Simulation summary

HSE12s predicts that trigonal Cu5Ni (#164) has a magnetic moment per atom of 0.18 μ_B/atom.
optB88-vdW gives 1T-tin diselenide a computed band-gap energy of 0.59 eV. Experiment gives it a band gap of 0.97 eV (CdI2 type, single crystal, 300 K, indirect, forbidden transitions, optical absorption edge).
r2SCAN+D3(BJ) gives trigonal Hf4S3Se4Te (#156) an E_f of -1.60 eV per atom.
HSE06 gives neutral Sb_{Ag} in tetragonal AgPdBaSb2 (#129) (30-atom cell) an electronic DOS in a window of about ±0.4 eV centered on the Fermi energy of 0.325 states/eV per atom.
r2SCAN+rVV10 predicts that Heusler AlFe2Mn(110) (#225) (6.0 Å film) (remark: not the ground state; doubtful: it includes the strain energy of another functional's geometry) has a surface energy γ of 2.33 J/m^2.
GAM gives monoclinic Y2OS2(001) (#14) (10.1 Å film) an E_vac − E_CBM of 3.33 eV.
LDA gives neutral V_{Au} in monoclinic AuRb4ICl2 (#10) (32-atom cell, from the pure elements) (remark: doubtful: it includes the strain energy of another functional's geometry) an E_form of 0.28 eV.
WC+SOC predicts that L12 Rh3Ta(111) (13.3 Å film) has an electronic DOS in a window of about ±0.2 eV centered on the Fermi energy of 0.813 states/eV per atom.
r2SCAN predicts that WFe2Ni (I-4m2) has an average volume per atom of 12.1 A^3/atom.
HSE03 predicts that neutral V_{Sn} (site 1 of 4) in a sheet of ZnSn4MgO6 (36-atom cell) (remark: doubtful) has an E_vac − E_CBM of 4.11 eV.
HSE06 predicts that neutral N_{i} in monoclinic Al6NAsSb4 (#5) (36-atom cell, from the pure elements) (remark: doubtful: it includes the strain energy of another functional's geometry) has an E_form of -0.37 eV.
r2SCAN+rVV10 predicts that Ta_{Hf} in orthorhombic hafnium pentatelluride (#63) (1 in 6) (remark: doubtful) has an energy of substitution of 1.96 eV.